Calculated properties

We ran DFT (PBEsol) on a neutral Ga vacancy in MgPt2Ga (P63/mmc) (32-atom cell) and found that its near-Fermi-level density of states (DOS, window half-width ≈ 0.4 eV) is 0.404 states/eV per atom.
When In replacing Fe (next to 4 Fe and 4 Ge) in Fe$_{3}$Ge (Fm$\bar{3}$m, No. 225) (doped with 16.7% indium) is calculated with r2SCAN meta-GGA, the near-Fermi-level density of states (DOS, window half-width ≈ 0.4 eV) is 0.563 states/eV per atom, the degree of spin polarisation around E$_{F}$ is -48.30 %, the net spin magnetisation per cell is 12.38 μB and the maximum local spin moment is 2.672 μB.
When a neutral Pt monovacancy (3-fold site) in Pt$_{2}$S$_{3}$ (platinum sesquisulfide) (R$\bar{3}$m, No. 166) (periodic cell with 40 atoms) is calculated with r2SCAN meta-GGA, the near-Fermi-level density of states (DOS, window half-width ≈ 0.4 eV) is 0.233 states/eV per atom.
When a neutral Ti-on-Mo antisite (next to 6 Mo and 2 Ti) in TiMo8 (I4/mmm) (27-atom cell) is calculated with DFT (PBEsol), the near-Fermi-level density of states (DOS, window half-width ≈ 0.4 eV) is 0.616 states/eV per atom.
When a neutral W-on-Nb antisite in NbWGeSi$_{3}$ (P4mm, No. 99) (periodic cell with 24 atoms) is calculated with DFT-LDA, the near-Fermi-level density of states (DOS, window half-width ≈ 0.4 eV) is 0.256 states/eV per atom.
When a neutral Hf-on-Mg antisite (site 1 of 3) in Mg$_{5}$HfAu$_{6}$ (P$\bar{1}$, No. 2) (periodic cell with 24 atoms) is calculated with LDA+SOC, the near-Fermi-level density of states (DOS, window half-width ≈ 0.4 eV) is 0.426 states/eV per atom.
We ran TM on Y$_{6}$AsBi$_{5}$ (C2/m, No. 12) and found that its near-Fermi-level density of states (DOS, window half-width ≈ 0.4 eV) is 0.177 states/eV per atom.
We ran DFT (PBEsol) on a neutral Ca vacancy in Ba2CaAu (P4/mmm) (32-atom cell) and found that its near-Fermi-level density of states (DOS, window half-width ≈ 0.4 eV) is 1.049 states/eV per atom.
We ran HSE12s on a neutral C monovacancy (next to 6 Hf) in Hf$_{2}$Nb$_{2}$VC$_{5}$ (R$\bar{3}$m, No. 166) (periodic cell with 40 atoms) and found that its near-Fermi-level density of states (DOS, window half-width ≈ 0.4 eV) is 0.284 states/eV per atom.
When CaSi2 (I41/amd) is calculated with MS-PBEl, the near-Fermi-level density of states (DOS, window half-width ≈ 0.4 eV) is 0.267 states/eV per atom.
We ran SG4 on a neutral W monovacancy in TaWSe$_{3}$Te (Imm2, No. 44) (periodic cell with 24 atoms) and found that its near-Fermi-level density of states (DOS, window half-width ≈ 0.4 eV) is 0.513 states/eV per atom.
We ran r2SCAN meta-GGA on a neutral O monovacancy (site 3 of 3) in SrTiVO$_{5}$ (C2/c, No. 15) (periodic cell with 32 atoms) and found that its near-Fermi-level density of states (DOS, window half-width ≈ 0.4 eV) is 0.167 states/eV per atom, its degree of spin polarisation around E$_{F}$ is 86.21 % and its net spin magnetisation per cell is 6 μB.
We ran HSE06 hybrid DFT on a neutral Pd-on-Nb antisite in Nb$_{2}$Pd$_{9}$Bi (P4/mmm, No. 123) (periodic cell with 24 atoms) and found that its near-Fermi-level density of states (DOS, window half-width ≈ 0.4 eV) is 0.351 states/eV per atom.
We ran HSE06 hybrid DFT on a neutral native Ir interstitial in BaIrRhB$_{2}$ (I$\bar{4}$m2, No. 119) (periodic cell with 25 atoms) and found that its near-Fermi-level density of states (DOS, window half-width ≈ 0.4 eV) is 0.195 states/eV per atom.
When Sc substituting for Rh in PdRhSe3 (R-3) (1 in 6) is calculated with r²SCAN-L, the near-Fermi-level density of states (DOS, window half-width ≈ 0.4 eV) is 0.561 states/eV per atom.
When a neutral C vacancy (next to 6 Ti) in HfTi2C2N (P3m1) (54-atom cell) is calculated with HSE06 hybrid DFT, the near-Fermi-level density of states (DOS, window half-width ≈ 0.4 eV) is 0.184 states/eV per atom.
We ran HSE06 hybrid DFT on neutral Ar in an interstitial position in CaMgCu (Pbcm, No. 57) (periodic cell with 24 atoms) and found that its near-Fermi-level density of states (DOS, window half-width ≈ 0.4 eV) is 0.405 states/eV per atom.
When a neutral Sb monovacancy (site 1 of 2) in In$_{5}$As$_{2}$Sb$_{3}$ (C2/m, No. 12) (periodic cell with 30 atoms) is calculated with HSE12, the near-Fermi-level density of states (DOS, window half-width ≈ 0.4 eV) is 0.344 states/eV per atom.
We ran optB86b-vdW on Ni$_{2}$Pd$_{2}$Cu (Cmcm, No. 63) and found that its near-Fermi-level density of states (DOS, window half-width ≈ 0.4 eV) is 1.319 states/eV per atom, its degree of spin polarisation around E$_{F}$ is -47.42 % and its maximum local spin moment is 0.734 μB.
When Ta replacing Nb (site 2 of 2) in HfNb$_{2}$Si$_{2}$C$_{5}$ (Cm, No. 8) (sublattice concentration 1/6) is calculated with HSE06 hybrid DFT, the near-Fermi-level density of states (DOS, window half-width ≈ 0.4 eV) is 0.237 states/eV per atom.
We ran DFT (PBEsol) on Co$_{5}$Pt$_{4}$Ni$_{4}$ (I4/m, No. 87) and found that its near-Fermi-level density of states (DOS, window half-width ≈ 0.4 eV) is 1.200 states/eV per atom, its degree of spin polarisation around E$_{F}$ is -51.73 % and its maximum local spin moment is 1.818 μB.
When neutral Cu in an interstitial position in TlMnVCl$_{6}$ (P312, No. 149) (periodic cell with 27 atoms) is calculated with r2SCAN meta-GGA, the near-Fermi-level density of states (DOS, window half-width ≈ 0.4 eV) is 0.217 states/eV per atom, the degree of spin polarisation around E$_{F}$ is 97.46 %, the net spin magnetisation per cell is 22 μB and the maximum local spin moment is 4.534 μB.
When Y$_{2}$Ni$_{4}$SnGe$_{3}$ (P$\bar{4}$m2, No. 115) is calculated with r2SCAN meta-GGA, the near-Fermi-level density of states (DOS, window half-width ≈ 0.4 eV) is 0.535 states/eV per atom.
We ran r²SCAN+rVV10 on Rh$_{3}$CuAl$_{4}$ (Pmmm, No. 47) and found that its near-Fermi-level density of states (DOS, window half-width ≈ 0.4 eV) is 0.344 states/eV per atom.